First-principles data

Calculations on GaGeSe3 in P-31m, no. 162 with r2SCAN+rVV10 yield a selenium 4p occupation number per atom of 4.3 and an occupied Se 4p band centre relative to the VBM of -2.48 eV. Calculations on Eu2O2S in P-3m1, no. 164 with DFT-r2SCAN yield a europium 5d occupation number per atom of 1.4, a europium 5d band centre (filled states only, Fermi level at zero) of -2.89 eV, a europium 4f occupation number per atom of 6.3, a europium 4f band centre (filled states only, Fermi level at zero) of -1.19 eV, an oxygen 2p occupation number per atom of 4.8 and an oxygen 2p band centre (filled states only, Fermi level at zero) of -2.57 eV. With DFT-r2SCAN, we obtain for Hf4CN in I41md, no. 109 a hafnium 5d occupation number per atom of 2.8, a hafnium 5d band centre (filled states only, Fermi level at zero) of -2.26 eV, a carbon 2p occupation number per atom of 3.3, a carbon 2p band centre (filled states only, Fermi level at zero) of -3.51 eV, a nitrogen 2p occupation number per atom of 4.1 and a nitrogen 2p band centre (filled states only, Fermi level at zero) of -5.14 eV. With DFT-r2SCAN, we obtain for Ba4Bi3SbO12 in C2/m, no. 12 an antimony 5s occupation number per atom of 0.7, an occupied Sb 5s band centre relative to the VBM of -8.33 eV, an antimony 5p occupation number per atom of 1.1, an occupied Sb 5p band centre relative to the VBM of -5.02 eV, an oxygen 2p occupation number per atom of 5.2 and an occupied O 2p band centre relative to the VBM of -2.76 eV. With DFT-r2SCAN, we obtain for Li2Hg2TeO6 in C2/m a mercury 5d occupation number per atom of 9.7, an occupied Hg 5d band centre relative to the VBM of -5.76 eV, a tellurium 5s occupation number per atom of 0.7, an occupied Te 5s band centre relative to the VBM of -9.08 eV, a tellurium 5p occupation number per atom of 1.3 and an occupied Te 5p band centre relative to the VBM of -4.91 eV. With r2SCAN+rVV10, we obtain for Ba2Mn2Sb2O in P63/mmc an antimony 5p occupation number per atom of 4.6, an occupied Sb 5p band centre relative to the VBM of -1.49 eV, an oxygen 2p occupation number per atom of 5.2 and an occupied O 2p band centre relative to the VBM of -3.81 eV. Calculations on Sc7Zr3 in C2/m with DFT-r2SCAN yield a scandium 3d occupation number per atom of 1.8, a scandium 3d band centre (filled states only, Fermi level at zero) of -0.95 eV, a zirconium 4d occupation number per atom of 3.3 and a zirconium 4d band centre (filled states only, Fermi level at zero) of -1.00 eV. Calculations on La2RhIrGa in P4/nmm, no. 129 with DFT-r2SCAN yield a lanthanum 5d occupation number per atom of 2.0, a lanthanum 5d band centre (filled states only, Fermi level at zero) of -2.40 eV, a lanthanum 4f occupation number per atom of 0.2, a lanthanum 4f band centre (filled states only, Fermi level at zero) of -1.86 eV, a rhodium 4d occupation number per atom of 8.3 and a rhodium 4d band centre (filled states only, Fermi level at zero) of -2.57 eV.